DFT (PBEsol) predicts that the $\mathrm{Co_{Ti}}^{×}$ defect (site 2 of 3) in Ti$_3$CoAl$_4$ in P3m1, no. 156 (32-atom supercell) has an electronic density of states near the Fermi level (within about 0.4 eV) of 0.902 states/eV per atom, an electron spin polarization in an energy window around E$_F$ of -1.52 %, a total spin moment per cell of 1.589 μ_B and a largest single-site spin moment (m$_{max}$) of 0.660 μ_B.
DFT (PBEsol) predicts that the $\mathrm{Hg_{Ga}}$ defect in CuGaS$_2$ in R$\bar{3}$m, no. 166 (substitution level 1/7) has an electronic density of states near the Fermi level (within about 0.4 eV) of 0.379 states/eV per atom.
rVV10 gives the $\mathrm{Mo_{W}}^{×}$ defect (site 1 of 2) in NbW$_2$MoS$_8$ in P3m1, no. 156 (36-atom supercell) (remark: doubtful) an electronic density of states near the Fermi level (within about 0.4 eV) of 0.188 states/eV per atom.
DFT (PBE) gives the $\mathrm{Sn_{Ga}}$ defect (6-fold site) in Ga$_3$Te$_4$ in I4$_1$/amd, no. 141 (substitution level 1/12) an electronic density of states near the Fermi level (within about 0.4 eV) of 0.354 states/eV per atom.